Q: What does r²SCAN+rVV10 give for a SrRuO₃/t-PbTiO₃ (P4mm)/SrRuO₃ (001) junction with SrO-terminated electrodes at zero bias (short circuit) (17 cation planes thick, ending in TiO2, cubic perovskite SrRuO3 strained to fit the film, abrupt single-domain model, with Hf in place of all the outermost cations at its top interface, polarized away from the top interface, planes counted from the interface that the polarization points away from) (remark: not checked against measurements)?
A: The density of states at the Fermi level in cation plane 1 is 0.0091 per eV per cation, the density of states at the Fermi level in cation plane 2 is 0.00088 per eV per cation, the density of states at the Fermi level in cation plane 3 is 0.00014 per eV per cation, the density of states at the Fermi level in cation plane 4 is 3e-05 per eV per cation, the density of states at the Fermi level in cation plane 5 is 5e-06 per eV per cation and the density of states at the Fermi level in cation plane 6 is 1.4e-06 per eV per cation.

Task: estimate the r²SCAN+rVV10 result for the W/o-ZrO₂/W stack in short circuit ((001)-oriented Pca2_1 film, (110)-oriented metal) (6 cation planes thick, bcc W strained to fit the film, abrupt single-domain model, polarization counted from cubic fluorite, planes counted from the interface that the polarization points away from) (remark: not checked against measurements).
Answer: density of states at the Fermi level in cation plane 1 0.088 per eV per cation, density of states at the Fermi level in cation plane 2 0.0054 per eV per cation, density of states at the Fermi level in cation plane 3 0.00029 per eV per cation, density of states at the Fermi level in cation plane 4 0.00058 per eV per cation, density of states at the Fermi level in cation plane 5 0.0079 per eV per cation and density of states at the Fermi level in cation plane 6 0.19 per eV per cation

Q: What does r²SCAN+rVV10 give for a capacitor at V = 0 (film: wurtzite Al₀.₇₅Sc₀.₂₅N (0001), both electrodes: NiSi₂ (111) with Si termination) (8 cation planes thick, ordered alloy with zigzag chains of the rarer cation, fluorite-type NiSi2 strained to fit the film, abrupt single-domain model, planes counted from the interface that the polarization points away from) (remark: not checked against measurements)?
A: The density of states at the Fermi level in cation plane 1 is 0.0040 per eV per cation, the density of states at the Fermi level in cation plane 2 is 0.0011 per eV per cation, the density of states at the Fermi level in cation plane 3 is 0.00011 per eV per cation, the density of states at the Fermi level in cation plane 4 is 2.5e-05 per eV per cation, the density of states at the Fermi level in cation plane 5 is 5.2e-05 per eV per cation and the density of states at the Fermi level in cation plane 6 is 0.00030 per eV per cation.

Q: What does r²SCAN+rVV10 give for a capacitor at V = 0 (film: wurtzite GaN (0001), both electrodes: ZrN (111) with Zr termination) (8 cation layers thick, ZrN (NaCl structure) strained to the film's in-plane lattice, single-domain state, abrupt interfaces, layer 1 on the negative bound-charge side) (remark: not checked against measurements)?
A: The density of states at the Fermi level in cation plane 1 is 0.10 per eV per cation, the density of states at the Fermi level in cation plane 2 is 0.017 per eV per cation, the density of states at the Fermi level in cation plane 3 is 0.0067 per eV per cation, the density of states at the Fermi level in cation plane 4 is 0.0026 per eV per cation, the density of states at the Fermi level in cation plane 5 is 0.0012 per eV per cation and the density of states at the Fermi level in cation plane 6 is 0.0017 per eV per cation.

Task: estimate the r²SCAN+rVV10 result for a shorted capacitor of wurtzite Al0.67Sc0.33N (0001) between N-ended WN(0001) electrodes (8 cation planes thick, ordered alloy with zigzag chains of the rarer cation, NiAs-type WN strained to fit the film, abrupt single-domain model, planes counted from the interface that the polarization points away from) (remark: not checked against measurements; an electrode reconstructed).
Answer: density of states at the Fermi level in cation plane 1 0.0064 per eV per cation, density of states at the Fermi level in cation plane 2 0.0042 per eV per cation, density of states at the Fermi level in cation plane 3 0.00057 per eV per cation, density of states at the Fermi level in cation plane 4 0.00022 per eV per cation, density of states at the Fermi level in cation plane 5 0.00052 per eV per cation and density of states at the Fermi level in cation plane 6 0.00029 per eV per cation

Task: estimate the r²SCAN+rVV10 result for a polar tetragonal (P4mm) BaTiO₃(001) slab between the (001) faces of two short-circuited platinum electrodes (17 cation planes thick, ending in TiO2, at -1% biaxial strain, fcc Pt strained to fit the film, abrupt single-domain model, planes counted from the interface that the polarization points away from) (remark: not checked against measurements).
Answer: density of states at the Fermi level in cation plane 1 0.11 per eV per cation, density of states at the Fermi level in cation plane 2 0.0078 per eV per cation, density of states at the Fermi level in cation plane 3 0.0079 per eV per cation, density of states at the Fermi level in cation plane 4 0.00018 per eV per cation, density of states at the Fermi level in cation plane 5 0.00054 per eV per cation and density of states at the Fermi level in cation plane 6 8.7e-06 per eV per cation

Q: What does r²SCAN+rVV10 give for a shorted capacitor of wurtzite Al0.67Sc0.33N (0001) between Ti-ended TiN(111) electrodes (16 cation planes thick, ordered alloy with zigzag chains of the rarer cation, rock-salt TiN strained to fit the film, abrupt single-domain model, planes counted from the interface that the polarization points away from) (remark: not checked against measurements; the electrode is strained by up to 5.6%)?
A: The density of states at the Fermi level in cation plane 1 is 0.054 per eV per cation, the density of states at the Fermi level in cation plane 2 is 0.0076 per eV per cation, the density of states at the Fermi level in cation plane 3 is 0.00079 per eV per cation, the density of states at the Fermi level in cation plane 4 is 8.9e-05 per eV per cation, the density of states at the Fermi level in cation plane 5 is 1.5e-05 per eV per cation and the density of states at the Fermi level in cation plane 6 is 2.2e-06 per eV per cation.

Task: estimate the r²SCAN+rVV10 result for a capacitor at V = 0 (film: wurtzite Al₀.₆₇Sc₀.₃₃N (0001), both electrodes: RuAl (001) with Ru termination) (8 cation planes thick, ordered alloy with zigzag chains of the rarer cation, CsCl-type RuAl strained to fit the film, abrupt single-domain model, planes counted from the interface that the polarization points away from) (remark: not checked against measurements; the electrode is strained by up to 5.5%).
Answer: density of states at the Fermi level in cation plane 1 0.043 per eV per cation, density of states at the Fermi level in cation plane 2 0.0049 per eV per cation, density of states at the Fermi level in cation plane 3 0.00051 per eV per cation, density of states at the Fermi level in cation plane 4 0.00010 per eV per cation, density of states at the Fermi level in cation plane 5 0.00017 per eV per cation and density of states at the Fermi level in cation plane 6 0.00088 per eV per cation

Task: estimate the r²SCAN+rVV10 result for a shorted capacitor of polar (Pca21) Hf0.5Zr0.5O2 (001) between Rh(110) electrodes (8 cation planes thick, ordered alloy, fcc Rh strained to fit the film, abrupt single-domain model, polarization counted from cubic fluorite, planes counted from the interface that the polarization points away from) (remark: not checked against measurements).
Answer: density of states at the Fermi level in cation plane 1 0.045 per eV per cation, density of states at the Fermi level in cation plane 2 0.0040 per eV per cation, density of states at the Fermi level in cation plane 3 0.00021 per eV per cation, density of states at the Fermi level in cation plane 4 1.7e-05 per eV per cation, density of states at the Fermi level in cation plane 5 3.1e-05 per eV per cation and density of states at the Fermi level in cation plane 6 0.00038 per eV per cation

Task: estimate the r²SCAN+rVV10 result for a short-circuited TiB₂(0001)/GaN(0001)/TiB₂(0001) capacitor with a wurtzite film and B-terminated electrodes (single-domain ferroelectric 8 cation planes thick, misfit taken up by straining AlB₂-type TiB₂, abrupt interfaces, P directed from plane 1 toward the opposite interface) (remark: not checked against measurements; the electrode is strained by up to 5.2%).
Answer: density of states at the Fermi level in cation plane 1 0.0058 per eV per cation, density of states at the Fermi level in cation plane 2 0.00049 per eV per cation, density of states at the Fermi level in cation plane 3 9.2e-05 per eV per cation, density of states at the Fermi level in cation plane 4 5.8e-05 per eV per cation, density of states at the Fermi level in cation plane 5 0.00016 per eV per cation and density of states at the Fermi level in cation plane 6 0.00080 per eV per cation

Q: What does r²SCAN+rVV10 give for the Mo/o-Hf₀.₅Zr₀.₅O₂/Mo stack in short circuit ((001)-oriented Pca2_1 film, (110)-oriented metal) (8 cation planes thick, ordered alloy, bcc Mo strained to fit the film, abrupt single-domain model, polarization counted from cubic fluorite, with 1 O removed for each outermost cation at its top interface, polarized away from the top interface, planes counted from the interface that the polarization points away from) (remark: not checked against measurements)?
A: The density of states at the Fermi level in cation plane 1 is 0.27 per eV per cation, the density of states at the Fermi level in cation plane 2 is 0.016 per eV per cation, the density of states at the Fermi level in cation plane 3 is 0.0014 per eV per cation, the density of states at the Fermi level in cation plane 4 is 9.8e-05 per eV per cation, the density of states at the Fermi level in cation plane 5 is 4.9e-05 per eV per cation and the density of states at the Fermi level in cation plane 6 is 0.00059 per eV per cation.

Q: What does r²SCAN+rVV10 give for the Mo(111)/Pca2_1-ZrO₂(111)/Mo(111) junction in short circuit (6 cation planes thick, bcc Mo strained to fit the film, abrupt single-domain model, polarization counted from cubic fluorite, planes counted from the interface that the polarization points away from) (remark: not checked against measurements; the electrode is strained by up to 6.8%)?
A: The density of states at the Fermi level in cation plane 1 is 0.096 per eV per cation, the density of states at the Fermi level in cation plane 2 is 0.0056 per eV per cation, the density of states at the Fermi level in cation plane 3 is 0.00032 per eV per cation, the density of states at the Fermi level in cation plane 4 is 0.00035 per eV per cation, the density of states at the Fermi level in cation plane 5 is 0.0052 per eV per cation and the density of states at the Fermi level in cation plane 6 is 0.093 per eV per cation.